Computed values

| compound | case | theory | remark | minimum energy thermochemically required for the reaction at 0 K [eV] |
|---|---|---|---|---|
| gas-phase dissociative ionization e⁻ + Hdmamp → (CH3)2NCHC(CH3)2OH⁺ + H + 2 e⁻ | parent molecule: 1-dimethylamino-2-methyl-2-propanol | CCSD(T)//ωB97X-D3(BJ) | - | 9.07 |
| gas-phase dissociative ionization e⁻ + ScH(NEtMe)2 → Sc(NEtMe)2 + H⁺ + 2 e⁻ | - | r2SCAN-D4//ωB97X-D3(BJ) | not checked against measurements | 16.67 |
| gas-phase ion-pair formation e⁻ + Y(NMe2)2(OH) → Y(NMe2)(OH)⁺ + NMe2⁻ + e⁻ | - | r2SCAN-D4//ωB97X-D3(BJ) | not checked against measurements | 8.14 |
| the gas-phase dissociative electron attachment e⁻ + As(NEtMe)2(OH) → As(NEtMe)2 + OH⁻ | - | r2SCAN-D4//ωB97X-D3(BJ) | not checked against measurements | 1.90 |